We ran ωB97X-D3(BJ) on gaseous ClCN⁺ (doublet, cation of: cyanogen chloride) and found that its C–Cl interatomic distance is 1.557 angstrom, its C–N interatomic distance is 1.200 angstrom and its Cl-C-N bond angle is 180 degrees. We ran ωB97X-D3(BJ) on the transition state of the gas-phase reaction HfCl4 + Si(OCH3)(OSiH3)3 → Hf(OSi(OSiH3)3)Cl3 + CH3Cl (singlet path; second reactant: a molecular model of a methoxy group; surface modeled: silica) (remark: another of the model's groups binds in the highest saddle, which may lie too low) and found that its C-Cl distance (forming bond) is 2.53 angstrom and its BO_Mayer(C–Cl) of the forming bond is 0.38. When gaseous CClBr2 (name: dibromochloromethyl radical) is calculated with ωB97X-D3(BJ), the C–Cl interatomic distance is 1.695 angstrom, the centre-to-ligand C–Br distance is 1.857 angstrom, the Br–C–Br angle is 118 degrees and the Br-C-Cl bond angle is 118 degrees. We ran ωB97X-D3(BJ) on gaseous CClI2 (name: chlorodiiodomethyl radical) and found that its C–Cl interatomic distance is 1.694 angstrom, its centre-to-ligand C–I distance is 2.044 angstrom, its Cl-C-I bond angle is 119 degrees and its I–C–I angle is 120 degrees. When gaseous CCl2⁺ (doublet, cation of: dichloromethylene) is calculated with ωB97X-D3(BJ), the centre-to-ligand C–Cl distance is 1.583 angstrom and the Cl–C–Cl angle is 136 degrees. We ran ωB97X-D3(BJ) on the reactant complex of the gas-phase reaction WCl5 + Si(OCH3)(OSiH3)3 → W(OSi(OSiH3)3)Cl4 + CH3Cl (doublet; second reactant: a molecular model of a methoxy group; surface modeled: silica) and found that its carbon–chlorine distance for the bond that the reaction forms is 3.22 angstrom and its Mayer bond order for the carbon–chlorine bond established in the course of the reaction is 0.00. We ran ωB97X-D3(BJ) on the gas-phase abstraction GeCl2 + CH3 → GeCl + CH3Cl and found that its length of the newly formed C–Cl bond in the second product is 1.77 angstrom, its second-product Mayer bond order for the newly created C–Cl bond is 0.97 and its net charge on C in the second product from Hirshfeld population analysis is -0.08 e. When gaseous CClBr2I⁺ (doublet, rearranged, cation of: dibromochloroiodomethane) is calculated with ωB97X-D3(BJ) (remark: the ion is at best metastable), the C–Cl interatomic distance is 1.710 angstrom, the shortest C–Br distance is 1.881 angstrom and the C–I interatomic distance is 2.152 angstrom. We ran ωB97X-D3(BJ) on gaseous ClCN (name: cyanogen chloride) and found that its C–Cl interatomic distance is 1.631 angstrom, its C–N interatomic distance is 1.150 angstrom and its Cl-C-N bond angle is 180 degrees. We ran ωB97X-D3(BJ) on gaseous CClBrI (name: bromochloroiodomethyl radical) and found that its C–Cl interatomic distance is 1.694 angstrom, its C–Br interatomic distance is 1.856 angstrom, its C–I interatomic distance is 2.047 angstrom, its Br-C-Cl bond angle is 117 degrees, its Br-C-I bond angle is 119 degrees and its Cl-C-I bond angle is 119 degrees.